Calculations on a CaO(100)/Ba3GeO(010) stack with r2SCAN+rVV10 yield a work of separation (WoS) of 0.600 J/m², a shortest nearest-neighbor distance across the interface of 2.29 angstrom and a dipole potential step across the interface of -0.201 eV.
Calculations on a Pt(111)/BaHI(001) stack with r2SCAN+rVV10 (remark: this method failed a lab check: work of separation) yield a work of separation (WoS) of 0.772 J/m².
With r2SCAN+rVV10, we obtain for a film of TiAl(101) on Ca-ended CaZrO3(010) (remark: this method failed a lab check: a work of adhesion's change between two substrates) an interfacial cleavage energy of 1.37 J/m², a Wad (capped at 2γ_metal) of 1.37 J/m² and an equilibrium contact angle of 109 deg.
Calculations on an AgTaF6(001)/PbTe(100) stack with r2SCAN+rVV10 yield a work of separation (WoS) of 0.541 J/m², a shortest nearest-neighbor distance across the interface of 2.64 angstrom and a dipole potential step across the interface of 0.677 eV.
With r2SCAN+rVV10, we obtain for a TaS2(0001)/AlTi4N3(0001) stack a work of separation (WoS) of 3.16 J/m², a shortest nearest-neighbor distance across the interface of 2.34 angstrom and a work function difference (TaS2 minus AlTi4N3) of 1.28 eV.
With r2SCAN+rVV10, we obtain for a film of Sn(100) on HfC(001) an interfacial cleavage energy of 1.34 J/m², a Wad (capped at 2γ_metal) of 1.19 J/m², an equilibrium contact angle of 0 deg and a separation between the metal and substrate slabs of 2.52 angstrom.
Calculations on a PbF2(110)/ZnSnAs2(110) stack with r2SCAN+rVV10 yield a work of separation (WoS) of 0.727 J/m², a shortest nearest-neighbor distance across the interface of 2.01 angstrom and a dipole potential step across the interface of -1.20 eV.
Calculations on a RuAl(110)/c-BN(110) stack with r2SCAN+rVV10 (remark: this method failed a lab check: work of separation) yield a work of separation (WoS) of 2.20 J/m².
Calculations on a BeS(110)/BAs(110) stack with r2SCAN+rVV10 yield a work of separation (WoS) of 2.14 J/m², a shortest nearest-neighbor distance across the interface of 1.97 angstrom and a dipole potential step across the interface of -0.948 eV.
With r2SCAN+rVV10, we obtain for a WS2(0001)/OsAs2(001) stack a work of separation (WoS) of 0.738 J/m², a shortest nearest-neighbor distance across the interface of 2.37 angstrom and a dipole potential step across the interface of -0.141 eV.
With r2SCAN+rVV10, we obtain for Pmmn Cu3Ge(100) on R-3c InF3(0001) (remark: this method failed a lab check: work of separation) a work of separation (WoS) of 0.457 J/m².
With r2SCAN+rVV10, we obtain for a SrS(100)/Ge2Sb2Te5(0001) stack a work of separation (WoS) of 0.322 J/m², a shortest nearest-neighbor distance across the interface of 3.51 angstrom and a dipole potential step across the interface of -0.352 eV.
With r2SCAN+rVV10, we obtain for Im-3m W(110) on Fd-3m Ge(110) (remark: this method failed a lab check: work of separation) a work of separation (WoS) of 3.67 J/m².
Calculations on a SrS(100)/BaZrO3(100) stack, fit 2 with r2SCAN+rVV10 yield a work of separation (WoS) of 0.656 J/m², a shortest nearest-neighbor distance across the interface of 2.66 angstrom and a dipole potential step across the interface of -0.0716 eV.
With r2SCAN+rVV10, we obtain for F-43m CuI(110) on Pnma GeS(100), fit 2 a work of separation (WoS) of 0.262 J/m², a shortest nearest-neighbor distance across the interface of 2.31 angstrom and a dipole potential step across the interface of 1.20 eV.
With r2SCAN+rVV10, we obtain for a Ge2ON2(010)/TeO3(10-11) stack a work of separation (WoS) of 2.56 J/m², a shortest nearest-neighbor distance across the interface of 1.41 angstrom and a dipole potential step across the interface of -0.806 eV.